CdCu7O8 (P3m1), biaxially strained by -1.5% in the (0001) plane, cell otherwise fixed; r2SCAN; average nearest-neighbor distance: 1.916 Å; shortest Cd–neighbor distance in the first coordination shell: 2.150 Å; d_max from Cd to its first coordination shell: 2.158 Å
Mg2V2O7 (C2/m); r2SCAN; hole effective mass mh* harmonically averaged over directions: 2.089 m₀; isotropic shear modulus μ (Hill approximation): 48.26 GPa; Hill Young's modulus EH: 127.7 GPa; Poisson's ratio from the Hill-averaged bulk and shear moduli: 0.323; aggregate compressional wave velocity VP: 7.479 km/s